Simulation summary

## AlV₂ in No. 140
HSE06 results
density of states within about 0.2 eV of the Fermi level: 0.339 states/eV per atom
spin polarisation near the Fermi level: 10.59 %
largest spin moment on one atom: 0.502 μB

## PuRu3C in Pm-3m
PBEsol+SOC results
density of states within about 0.2 eV of the Fermi level: 1.546 states/eV per atom
largest spin moment on one atom: 3.940 μB
largest orbital moment on one atom, in size: 2.846 μB

## C₄H₅BrIN₃ in No. 2
HSE06+D3 results
volume: 14 Å³/atom

## KNiRhCl6 in P-31c
PBEsol results
formation energy: -1.0 eV/atom

## PdFeS₂ in No. 187, -1% strain applied along the [0001] axis
PBEsol results
lattice constant a: 3.065 Å
density: 6.420 g/cm³
mean distance to the nearest neighbour: 2.232 Å
longest distance from S to its first shell of neighbours: 2.247 Å
mean transverse strain: 0.328 %

## W2MoRh in R-3m, on the lattice of W2MoCo
r2SCAN results
mean distance to the nearest neighbour: 2.721 Å
mean distance from the Rh site to its 12 nearest neighbours: 2.722 Å

## Sc2CoIn in P4/mmm
HISS results
density of states within about 0.2 eV of the Fermi level: 0.307 states/eV per atom
spin polarisation near the Fermi level: -13.12 %
largest spin moment on one atom: 1.731 μB

## Cd₂BaCs₂Se₄ in No. 12
SevenNet-0 (machine-learned potential) results
shear modulus (Hill average): 6.84 GPa
Young's modulus (Hill average): 17.62 GPa
Poisson's ratio (Hill average): 0.289
longitudinal speed of sound in a polycrystal: 2.213 km/s
transverse speed of sound in a polycrystal: 1.206 km/s
elastic Debye temperature: 120.1 K

## Cu₂SrO₂ in No. 141, (100) in-plane biaxial strain of -1%
r2SCAN results
calculated band gap: 2.1 eV
experiment: unstrained Cu2SrO2 (tetragonal, I41/amd): band gap 3.3 eV (direct)

## FeMn₃Ti₄ in No. 123
MACE-MPA-0 (machine-learned potential) results
volume: 13 Å³/atom

## Ru₃V₂Y in No. 123
r2SCAN results
remark: doubtful: the average over energy may be far from the value at the Fermi level itself, and can even change the other way
density of states within about 0.2 eV of the Fermi level: 0.779 states/eV per atom

## hexagonal FeGe in P6/mmm
PBEsol results
net magnetic moment: 0.6 μB/atom
experiment: FeGe (B20, P213): saturation moment per atom 0.5 μB (bulk, field-saturated helimagnet)

## Cu₂ScYO₄ in No. 164, (0001) plane strained biaxially by -3.6%, remaining dimensions unchanged
HSE06+BSE results
refractive index at 589 nm with excitons: 2.420

## PdLu₂BaO₅ in No. 127, at the lattice parameters of BaLa₂PdO₅
r2SCAN results
median energy of the optical transitions: 6.880 eV

## Ta5WMn4 in P4/mmm
r²SCAN+rVV10 results
volume: 15 Å³/atom

## HgAg₂SiS₃Te in No. 8, (010) in-plane biaxial strain of +1%
PET-OMAD-S (machine-learned potential) results
energy relative to the unstrained cell: 1.254 meV/atom
mean in-plane stress, positive in tension: 0.863 GPa